| Crystal | System | Functional | Remark | Initial-state O 1s core-level binding energy shift relative to the O average in the defect-free film [eV] | Initial-state chemical shift of the O 1s XPS binding energy from the same atom's defect-free value [eV] |
|---|---|---|---|---|---|
| underdense amorphous InGaZnO4 of density 4.75 g/cm³ | O atom (bonded to 2 In and 2 Zn; 2.68 Å from the defect) at an O vacancy (charge 0; the missing O was bonded to 3 In and 1 Ga; nearest metals In at 2.0 Å, Ga at 2.0 Å, In at 2.2 Å, In at 2.5 Å and Zn at 3.5 Å) | r2SCAN | not checked against measurements; a learned potential made the glass; with the core hole its sign may differ | 0.31 | 0.06 |